DFT results

* amorphous SiO2 with a free OH density of 1.4 nm⁻², etch step (*O)Si(OH)3 + H2O(g) + H2O(g) → *OH + H2O(g) + Si(OH)4(g) (H2O breaking the last Si-O back bond, with a second H2O as the proton's relay; once the site has reacted with 2 H2O), at the Si atom initially coordinated to four O atoms at 1.62, 1.62, 1.63 and 1.64 Å, breaking the 1.64 Å bond, 1.45 nm² supercell: transition-state theory on r²SCAN+rVV10 (remark: this method missed its lab check on barriers; a higher saddle may lie on the way; one patch of a glass that a learned potential made; one site of one small amorphous model; the products lie above the transition state; the surface is metastable, as it has a lower form) log10(k/s⁻¹) for barrier crossing from the adsorbed state at 25 °C -5.1, log10(k/s⁻¹) for barrier crossing from the adsorbed state at 250 °C 2.1, log10(k/s⁻¹) for barrier crossing from the adsorbed state at 600 °C 5.9
* β-phase Si3N4(0001) with mixed surface termination, 6.0 NH2 plus 6.0 NH per nm², etch step (*N)2(*NH)SiF + HF(g) + NH3(g) → (*N)(*NH)SiF2 + *NH + NH3(g) (HF breaking the Si-N back bond (to *N), with NH3 as the proton's relay), 1.50 nm² supercell: transition-state theory on ωB97M-V//r²SCAN+rVV10 (remark: r2SCAN+rVV10 missed its lab check on barriers; a higher saddle may lie on the way; the saddle covers only a later part of the step) log10(k/s⁻¹) from the adsorbed state at 25 °C -7.6, log10(k/s⁻¹) from the adsorbed state at 250 °C 1.0, log10(k/s⁻¹) from the adsorbed state at 600 °C 5.7